Computed values

HSE06 run on CsSr₂I₅ [Cmcm] finished: formation energy from the elements = -1.86 eV per atom
r2SCAN run on CuPdO₂ [Pmmm] finished: maximum local magnetic moment = 0.50 μ_B, magnetization = 0.00 T, absolute DOS spin polarization at EF = 0.00 %, lowest energy among non-FM spin configurations, referenced to FM = -30 meV per magnetic atom
AMSET without the carriers' screening of phonons (r2SCAN's bands fitted to HSE06's, with spin-orbit coupling) run on Ag₂CdSiTe₃S [Cm] finished: Seebeck coefficient calculated with AMSET at 600 K and an electron concentration of 10¹⁹ cm⁻³ = -175 uV/K, intrinsic electron–polar-phonon scattering rate at 600 K = 55.8 per ps, Fröhlich scattering fraction for electrons in the impurity-free crystal at 600 K = 92 %, electrical conductivity at an electron concentration of 10¹⁹ cm⁻³ and 600 K (AMSET) = 179 S/cm
r2SCAN run on Cu₄Si₂SeS₅ [P1] finished: shear modulus G = 38 GPa, Young's modulus = 99 GPa
r2SCAN run on Fe2CoAs2P4 [Pbca] finished: V/N = 13.4 Å³ per atom
an independent-particle absorption spectrum with spin-orbit coupling (r2SCAN, with HSE06's shift) run on Ga₅As₅H₅I₂BrCl₂ [P3m1], gap: HSE06, wavelength: 589, thickness: 500 finished: calculated absorption onset relative to the band gap with spin–orbit coupling = 0.66 eV, refractive index n at 589 nm (with SOC) = 2.68, optical birefringence at λ = 589 nm with spin-orbit interaction = 0.555
PBEsol run on Os₄Si₃ [Pnma] finished: bulk modulus B = 309 GPa
r2SCAN run on (010) HfPd₂Au₃ surface [C2/m] finished: E_surf = 1.39 J/m^2